Calculated properties

Crystal	Space group	Theory	Result
orthorhombic KAl(BH$_{4}$)$_{4}$	No. 70	r²SCAN	electric field gradient V$_{zz}$ at K -0.94 ×10²¹ V/m²; EFG asymmetry (K) 0.12; K quadrupolar coupling magnitude 1.37 MHz; frequency of the uppermost K NQR line 0.686 MHz; electric field gradient V$_{zz}$ at Al 1.27 ×10²¹ V/m²; EFG asymmetry (Al) 0.01
orthorhombic ordered Cs$_{0.5}$K$_{0.5}$CuI$_{2}$	No. 23	r2SCAN+rVV10	electric field gradient V$_{zz}$ at I 30.0 ×10²¹ V/m²; EFG asymmetry (I) 0.21; I quadrupolar coupling magnitude 500 MHz; frequency of the uppermost I NQR line 149 MHz